Simulation summary

(110) Cu₄Si surface (space group I4/m), 11.9 Å thick film / r²SCAN / workfunction: 4.08 eV
TiFeCoSn (space group F-43m), (110) surface, 6.3 Å film / r2SCAN+rVV10 (remark: doubtful) / workfunction: 4.56 eV
PtSnNb₂S₈ (space group Pm), sheet, layer number N = 1 / rVV10 / workfunction: 5.92 eV
(010) MgIn₂ surface (space group Cm), 6.7 Å thick film / GGA-PBEsol / workfunction: 3.84 eV